{"compound": "HfMnSi", "space_group": "P-62m", "method": "DFT-r2SCAN", "average volume per atom [Å³/atom]": 16}
{"compound": "CuPt2Zn", "space_group": "Fm-3m", "method": "DFT-r2SCAN", "average volume per atom [Å³/atom]": 14}
{"compound": "Zr11Ni4Zn9", "space_group": "Cmmm", "method": "DFT-r2SCAN", "average volume per atom [Å³/atom]": 17}
{"compound": "Ga2La3Rh2", "space_group": "Pbcm", "method": "DFT-r2SCAN", "average volume per atom [Å³/atom]": 24}